First-principles data

single Ru adatom on the W(110) surface whose outermost layer is one-quarter Si
functional: r2SCAN+rVV10
remark: not checked against measurements; the added element's arrangement is assumed
ΔE_hop, easy direction: 1.131 eV
activation energy for adatom exchange with a surface atom: 0.575 eV

isolated Fe⁰–Cs⁰ atom pair, lowest-lying state found, classical elastic scattering, repulsive part of the interaction, vs. relative kinetic energy
functional: scalar-relativistic LDA
remark: not checked against measurements
σ_MT(E = 100 eV): 4.29 Å²
σ_MT(E = 300 eV): 2.74 Å²
σ_MT(E = 1000 eV): 1.51 Å²
σ_MT(E = 3000 eV): 0.800 Å²

AlN(0001) surface terminated by NH2 on three quarters of the top Al and by NH3 on the remaining quarter, MoOCl4 adsorbed, 1.00 nm² supercell
functional: HSE06-D3(BJ)//r2SCAN+rVV10
remark: not checked against measurements; an electron probably moves on adsorption; its electronic state is in doubt; the adsorbed molecule is an ion; the polar slab has an unscreened field
molecular ΔE_ads (negative for binding): -0.74 eV

cubic silver (space group No. 225), self-supporting film (orientation (111), thickness 2.37 nm), number of atomic layers: 10, T: 300 K, transport axis: [10-1]
functional: PBEsol + non-self-consistent spin-orbit coupling on rescaled r2SCAN geometries
remark: not checked against measurements
ballistic Landauer conductance per unit width at μ − E_F = -0.2 eV: 27.1 G₀/nm
ballistic Landauer conductance per unit width at μ − E_F = -0.1 eV: 27.4 G₀/nm
ballistic Landauer conductance per unit width at μ − E_F = +0.1 eV: 28.0 G₀/nm
ballistic Landauer conductance per unit width at μ − E_F = +0.2 eV: 28.4 G₀/nm